With r²SCAN with spin-orbit coupling, we obtain for ZnGaSnP3 (Cm) a valence-band-edge spin splitting calculated with r²SCAN of 0.000 meV, a valence-band-edge Rashba constant calculated with r²SCAN of 0.06 eV Å, a fraction of the valence-band-edge spin texture along a single axis (r2SCAN) of 93 %, an overall uniaxial spin fraction at the valence band maximum in r²SCAN of 92 % and a conduction-band-edge spin splitting calculated with r²SCAN of 2 meV. Calculations on HgInAlTe4 (mercury indium aluminum telluride) (I-4) with r²SCAN with spin-orbit coupling yield a valence-band-edge spin splitting calculated with r²SCAN of 0.000 meV, a valence-band-edge Rashba constant calculated with r²SCAN of 0.10 eV Å, a conduction-band-edge spin splitting calculated with r²SCAN of 0.000 meV, a CBM Rashba splitting parameter calculated with r²SCAN of 0.19 eV Å and a uniaxial spin fraction at the CB edge (r2SCAN) of 50 %. Calculations on Cd2IBr (P3m1) with r²SCAN with spin-orbit coupling yield a valence-band-edge spin splitting calculated with r²SCAN of 19 meV, a valence-band-edge Rashba constant calculated with r²SCAN of 0.13 eV Å, a fraction of the valence-band-edge spin texture along a single axis (r2SCAN) of 50 %, an overall uniaxial spin fraction at the valence band maximum in r²SCAN of 50 % and a conduction-band-edge spin splitting calculated with r²SCAN of 3 meV. With r²SCAN with spin-orbit coupling, we obtain for NaLaSnI3Br3 (P3) a valence-band-edge spin splitting calculated with r²SCAN of 7 meV, a valence-band-edge Rashba constant calculated with r²SCAN of 0.19 eV Å, a fraction of the valence-band-edge spin texture along a single axis (r2SCAN) of 50 %, a conduction-band-edge spin splitting calculated with r²SCAN of 292 meV and a valley splitting at the valence band maximum (r2SCAN) of 0.000 meV. With r²SCAN with spin-orbit coupling, we obtain for Hf3Pd4Bi4 intermetallic (Amm2) a valence-band-edge spin splitting calculated with r²SCAN of 34 meV, a valence-band-edge Rashba constant calculated with r²SCAN of 0.33 eV Å, a fraction of the valence-band-edge spin texture along a single axis (r2SCAN) of 55 %, a conduction-band-edge spin splitting calculated with r²SCAN of 19 meV and a CBM Rashba splitting parameter calculated with r²SCAN of 0.67 eV Å. With r²SCAN with spin-orbit coupling, we obtain for CsAgF6 (R-3) a valence-band-edge spin splitting calculated with r²SCAN of 0.000 meV, a valence-band-edge Rashba constant calculated with r²SCAN of 0.00 eV Å, a conduction-band-edge spin splitting calculated with r²SCAN of 0.000 meV, a CBM Rashba splitting parameter calculated with r²SCAN of 0.00 eV Å and a valley splitting at the valence band maximum (r2SCAN) of 0.000 meV. With r²SCAN with spin-orbit coupling, we obtain for KLiCdSe2 (P3m1) a valence-band-edge spin splitting calculated with r²SCAN of 0.000 meV, a valence-band-edge Rashba constant calculated with r²SCAN of 0.01 eV Å, a conduction-band-edge spin splitting calculated with r²SCAN of 0.000 meV, a CBM Rashba splitting parameter calculated with r²SCAN of 0.03 eV Å and a valley splitting at the valence band maximum (r2SCAN) of 0.000 meV. With r²SCAN with spin-orbit coupling, we obtain for NaSr2SbS4 (Cm) a valence-band-edge spin splitting calculated with r²SCAN of 19 meV, a valence-band-edge Rashba constant calculated with r²SCAN of 0.37 eV Å, a fraction of the valence-band-edge spin texture along a single axis (r2SCAN) of 64 %, a conduction-band-edge spin splitting calculated with r²SCAN of 25 meV and a CBM Rashba splitting parameter calculated with r²SCAN of 0.65 eV Å. Calculations on AgHg2Te2I (Imm2) with r²SCAN with spin-orbit coupling yield a valence-band-edge spin splitting calculated with r²SCAN of 10 meV, a valence-band-edge Rashba constant calculated with r²SCAN of 0.91 eV Å, a fraction of the valence-band-edge spin texture along a single axis (r2SCAN) of 93 %, an overall uniaxial spin fraction at the valence band maximum in r²SCAN of 90 % and a conduction-band-edge spin splitting calculated with r²SCAN of 17 meV. With r²SCAN with spin-orbit coupling, we obtain for ordered PbI0.5BrCl0.5 (Pmc21) a valence-band-edge spin splitting calculated with r²SCAN of 2 meV, a valence-band-edge Rashba constant calculated with r²SCAN of 0.16 eV Å, a fraction of the valence-band-edge spin texture along a single axis (r2SCAN) of 100 %, an overall uniaxial spin fraction at the valence band maximum in r²SCAN of 100 % and a conduction-band-edge spin splitting calculated with r²SCAN of 37 meV. Calculations on NaTl2GaF6 (sodium thallium gallium fluoride) (Fm-3m) with r²SCAN with spin-orbit coupling yield a valence-band-edge spin splitting calculated with r²SCAN of 0.000 meV, a valence-band-edge Rashba constant calculated with r²SCAN of 0.00 eV Å, a conduction-band-edge spin splitting calculated with r²SCAN of 0.000 meV, a CBM Rashba splitting parameter calculated with r²SCAN of 0.00 eV Å and a valley splitting at the valence band maximum (r2SCAN) of 0.000 meV. Calculations on KIrTe2 (R-3m) with r²SCAN with spin-orbit coupling yield a valence-band-edge spin splitting calculated with r²SCAN of 0.000 meV, a valence-band-edge Rashba constant calculated with r²SCAN of 0.00 eV Å, a conduction-band-edge spin splitting calculated with r²SCAN of 0.000 meV, a CBM Rashba splitting parameter calculated with r²SCAN of 0.00 eV Å and a valley splitting at the valence band maximum (r2SCAN) of 0.000 meV. With r²SCAN with spin-orbit coupling, we obtain for Li2LaSbSe4 (C2) a valence-band-edge spin splitting calculated with r²SCAN of 27 meV, a valence-band-edge Rashba constant calculated with r²SCAN of 0.68 eV Å, a fraction of the valence-band-edge spin texture along a single axis (r2SCAN) of 86 %, an overall uniaxial spin fraction at the valence band maximum in r²SCAN of 86 % and a conduction-band-edge spin splitting calculated with r²SCAN of 102 meV. Calculations on Rb2Pb2O3 (rubidium lead oxide) (R-3m) with r²SCAN with spin-orbit coupling yield a valence-band-edge spin splitting calculated with r²SCAN of 0.000 meV, a valence-band-edge Rashba constant calculated with r²SCAN of 0.00 eV Å, a conduction-band-edge spin splitting calculated with r²SCAN of 0.000 meV, a CBM Rashba splitting parameter calculated with r²SCAN of 0.00 eV Å and a valley splitting at the valence band maximum (r2SCAN) of 0.000 meV. Calculations on ordered CuGaSe1.5S0.5 (C2) with r²SCAN with spin-orbit coupling yield a valence-band-edge spin splitting calculated with r²SCAN of 4 meV, a valence-band-edge Rashba constant calculated with r²SCAN of 0.25 eV Å, a fraction of the valence-band-edge spin texture along a single axis (r2SCAN) of 77 %, an overall uniaxial spin fraction at the valence band maximum in r²SCAN of 77 % and a conduction-band-edge spin splitting calculated with r²SCAN of 1 meV. With r²SCAN with spin-orbit coupling, we obtain for CsPdBr3 (cesium palladium bromide) (C2/m) a valence-band-edge spin splitting calculated with r²SCAN of 0.000 meV, a valence-band-edge Rashba constant calculated with r²SCAN of 0.00 eV Å, a conduction-band-edge spin splitting calculated with r²SCAN of 0.000 meV, a CBM Rashba splitting parameter calculated with r²SCAN of 0.00 eV Å and a valley splitting at the valence band maximum (r2SCAN) of 0.000 meV.